(101) surface of α-cristobalite SiO2 with 4.9 Q³ silanols/nm², gain peak (mostly the O-H stretch of weakly hydrogen-bonded OH bonded to Si) in the infrared difference spectrum (after less before, reacting groups only, field normal to the surface, 20 cm-1 line width) of the step Al-O-H* + HfCl4 → Al-O-HfCl3* + HCl (earlier: AlMe3 monomer binds at O-H and loses Me as CH4, then H2O replaces the grafted group's Me with OH, releasing CH4 (twice)), 1.6 nm² surface cell by r²SCAN+rVV10 (remark: not checked against measurements; the product may have lower forms) -> infrared intensity gained (per cell, as that of one line of the same height) 58 km/mol
amorphous InGaZnO4 (cooled at 270 K/ps), O atom (of a hydroxyl; neighbours Ga at 1.93 Å (which has 4 O), In at 2.35 Å (6 O); H at 0.975 Å; 0.97 Å from the defect) at interstitial H (charge +1; as a hydroxyl; nearest metals Ga at 2.4 Å, In at 2.6 Å, In at 2.8 Å, Zn at 2.9 Å and Ga at 3.1 Å), 1 eV broadening, energy scale calibrated to ZnO's measured peak by r²SCAN with half a core hole (remark: not checked against measurements; a learned potential made the glass) -> peak cross-section of the O K-edge absorption (1st of 2 peaks) 1.33 Mb, peak cross-section of the O K-edge absorption (2nd of 2 peaks) 0.40 Mb
WBr3Cl2 + HCl → WBr2Cl3 + HBr (gas-phase protonolysis) by transition-state theory with Eckart tunneling on PBE0-D3(BJ)//ωB97X-D3(BJ) (remark: the same calculation in ωB97M-V missed its lab check on rates; strong spin-orbit coupling is left out) -> log10 of the rate constant in cm³ molecule⁻¹ s⁻¹ (100 °C, high-pressure limit) -14.6, log10 of the rate constant in cm³ molecule⁻¹ s⁻¹ (200 °C, high-pressure limit) -14.4, log10 of the rate constant in cm³ molecule⁻¹ s⁻¹ (300 °C, high-pressure limit) -14.3, log10 of the rate constant in cm³ molecule⁻¹ s⁻¹ (400 °C, high-pressure limit) -14.1
m-HfO2(010) between W(110) electrodes, O atom (bonded to 3 Hf at 2.07 to 2.16 Å; 4.0 Å from the defect's centre; 4.4 Å into the monoclinic HfO2(010) from the electrode's outer plane) at C on O's site (1.4 Å outside the electrode's outer plane) in a stack by LAK ΔSCF on r²SCAN geometries (remark: atoms' shifts narrowly missed their lab check; one small model of the interface; atoms move off their sites; the shift's zero is unsure by a few tenths of an eV) -> core-level O 1s binding-energy shift (relative to the mean line 3 to 5.5 Å from the metal in the monoclinic HfO2(010) without the defect) -0.09 eV
PbTiO3(001) thin-film capacitor (polar tetragonal P4mm phase) with Ru-terminated RuAl(001) electrodes at zero bias (short circuit), film 16 cation planes thick, bottom/top terminal layers TiO2/PbO, CsCl-type RuAl electrodes adopting the film's in-plane lattice parameter, abrupt, single-domain, polarization directed away from the upper interface by r²SCAN+rVV10 (remark: not checked against measurements; the electrode is strained by up to 8.0%; carriers spilled into the film in r2SCAN+rVV10, so barriers and fields reflect a pinned band edge, not the interface) -> out-of-plane electric field in the film (negative if it opposes the polarization) -1.8 MV/cm
adlayer of AlF on the Al termination of Ni2Al3(10-11), supercell area of 1.21 nm² by optB88-vdW//rev-vdW-DF2 (remark: not checked against measurements; lies above a mixture of thinner and denser layers in rev-vdW-DF2) -> mean adsorption energy per adsorbate (negative if bound) (2.5 per nm²) -1.89 eV, mean adsorption energy per adsorbate (negative if bound) (4.1 per nm²) -1.80 eV, mean adsorption energy per adsorbate (negative if bound) (6.6 per nm²) -1.91 eV
amorphous SiO2 with one OH group to six Si (modelled as Si36O75H6), reaction Si-O + HBr → Si-Br + H-O of one molecule with one Si-O bond, at one 1.61 Å bond picked as typical, with the attacked Si bonded to 4 O, and the leaving O to 2 Si at an angle of 170° to the bond, with the molecule beside it, before it reacts by r²SCAN+rVV10 (remark: the glass is a bond-switching model) -> distance from the attacked Si to the leaving O 1.62 Å, distance from the attacked Si to the molecule's Br 4.03 Å, distance from the molecule's Br to the transferred H 1.42 Å, distance from the leaving O to the transferred H 2.35 Å
hydrogen-terminated silicon (110) surface (one H per topmost atom) after replacing 4.8 hydrogen atoms per square nanometer with fluorine, recoil ejection of F from the surface, F atom 0.01 Å below the topmost atom, with 1 F-Si bond to the surface, recoil along the outward surface normal, 1.25 nm² cell, 0 K by r²SCAN molecular dynamics (remark: not checked against measurements) -> outward kinetic energy left to the F once it has escaped (estimated after a recoil of 7.096 eV) 0.13 eV, outward kinetic energy left to the F once it has escaped (estimated after a recoil of 8.381 eV) 1.78 eV
bond-breaking step that turns adsorbed HfI4 into adsorbed HfI3 plus iodine adatom on Hf/N-terminated HfN(100) by harmonic transition-state theory on RPBE//rev-vdW-DF2 -> log10 of the forward rate constant in s⁻¹ (200 °C) 6.1, log10 of the forward rate constant in s⁻¹ (300 °C) 7.3, log10 of the forward rate constant in s⁻¹ (400 °C) 8.1, log10 of the backward rate constant in s⁻¹ (300 °C, per site at unit coverages) 8.0, log10 of the reaction probability per collision from the gas (300 °C) 0.0
Al3Hf (I4/mmm, No. 139), suspended (112)-oriented film, 0.94 nm in thickness,, D0₂₂ structure, 4 atomic layers, 300 K, current along [1-10] by RPBE on rescaled r²SCAN geometries (remark: not checked against measurements) -> ballistic conductance per width (Fermi level shifted by -0.2 eV) 4.61 G₀/nm, ballistic conductance per width (Fermi level shifted by -0.1 eV) 5.06 G₀/nm, ballistic conductance per width (Fermi level shifted by +0.1 eV) 4.36 G₀/nm, ballistic conductance per width (Fermi level shifted by +0.2 eV) 4.31 G₀/nm
monoclinic ZrO2 (P21/c), Nb on Zr's site next to a vacancy of Zr, in its lowest form at each charge by HSE (remark: the supercell may bias an open shell's anisotropy; not checked against measurements) -> change in formation energy at a hydrostatic volume change of -1.5% (charge -4, Fermi level at the valence band top) 145 meV, change in formation energy at a hydrostatic volume change of +1.5% (charge -4, Fermi level at the valence band top) -108 meV, change in formation energy at -2% biaxial strain in the (001) plane (charge -4, Fermi level at the valence band top) 590 meV, change in formation energy at +2% biaxial strain in the (001) plane (charge -4, Fermi level at the valence band top) -516 meV, change in formation energy at -1% strain under uniaxial stress along [100] (charge -4, Fermi level at the valence band top) 168 meV, change in formation energy at +1% strain under uniaxial stress along [100] (charge -4, Fermi level at the valence band top) -178 meV
the reaction Al(CH3)2Cl* → Al(CH3)Cl* + CH3* on Al/Ni-terminated NiAl(110) precovered with 1.2 iPr-amd per nm², 1.64 nm² cell, iPr-amd: N,N'-diisopropylacetamidinate by harmonic transition-state theory on RPBE//rev-vdW-DF2 (remark: the barrier may be too high, as the path starts above the reactants' lowest state; the saddle has no imaginary mode on a rigid slab; may be too fast, as any rise to the separated fragments isn't counted; the reactant is unbound in this method, so this means little) -> log10 of the forward rate constant in s⁻¹ (200 °C) 7.8, log10 of the forward rate constant in s⁻¹ (300 °C) 8.6, log10 of the forward rate constant in s⁻¹ (400 °C) 9.2
the gas-phase dissociative electron attachment e⁻ + NbCl4(NHtBu) → NbCl4 + NHtBu⁻ by r²SCAN-D4//ωB97X-D3(BJ) (remark: not checked against measurements) -> thermochemical threshold energy at 0 K 2.01 eV
hexagonal lanthanum oxide, substitutional Zn on the La site (Zn(La)), charge +1, spin 1, about Cs symmetry, nucleus: La with 7 O at 2.34 to 2.77 Å, 2.76 Å from the atom with the most spin by HSE (remark: a lower, rearranged state exists; the isotropic part lacks core polarization) -> isotropic ¹³⁹La hyperfine coupling a -10.9 MHz, axial ¹³⁹La hyperfine coupling b (A∥ = a + 2b) 0.84 MHz
gas-phase formation of Co(SiCl3)Cl and HCl from CoCl2 and SiHCl3 by silylation by PW6B95-D3(BJ)//ωB97X-D3(BJ) (remark: not checked against measurements; the saddle lies below the separated products) -> activation enthalpy at 298 K (from separated reactants, quartet path) 115.0 kJ/mol
Ge(110), with one H on each top Ge atom, etch step (*Ge)(*GeH)2Ge• + NF3(g) → (*Ge)(*GeH)2GeF + NF2(g) (the dangling bond taking F from NF3), 1.36 nm² cell by rev-vdW-DF2//r²SCAN+rVV10 (remark: r2SCAN+rVV10 missed its lab check on barriers; semilocal DFT tends to lower or remove radicals' barriers) -> activation barrier (from the adsorbed state) 0.05 eV, transition-state energy (relative to the separated reactants) -0.08 eV, reverse barrier (from the adsorbed products) 2.12 eV, overall barrier (largest rise from any state to a later one, desorption included) 0.12 eV